Calculated properties

[PBE0-D3(BJ)] gas-phase reaction SiBr2I2 → SiBr2I + I: enthalpy change for the reaction at 298 K = 272.9 kJ mol⁻¹, reaction entropy at 298 K and 1 bar = 147 J/(mol K)
[LAK + Boltzmann transport with a constant mean free path] Au₂Ni₄Si₇ (#12), r2SCAN-relaxed structure, b < c < a (remark: the same calculation in r2SCAN missed its lab check; so anisotropic that a polycrystal's value can lie far from the mean): apparent carrier conc. n_Hall at 295 K (from magnitude of avg. RH) = 0.721 ×10²² cm⁻³, Hall mobility μH at 295 K per nanometer of mean free path = 3.44 cm²/(V s)
[r2SCAN+rVV10] initially bare Al(111), after adsorbing 21.8 H per nm², removal of one surface atom as AlH(g), 0.83 nm² cell (remark: not checked against measurements; a rebuilt layer, which a real surface needn't reach; an upper bound): E_removal (easiest site found, any ligands from the surface) = 3.54 eV
[PBEsol on HSE06 geometries] silicon-I, gold–nitrogen defect pair (Au_Si–N_Si), charge 0, spin 1, about C3v symmetry, nucleus: Si with 4 Si at 2.35 to 2.36 Å, 5.92 Å from the atom with the most spin, mean of 6 alike (remark: the ground state is unsure; the isotropic part lacks core polarization): ²⁹Si isotropic hyperfine coupling constant = -11.4 MHz, anisotropic ²⁹Si hyperfine constant b (A∥ = a + 2b) = -2.09 MHz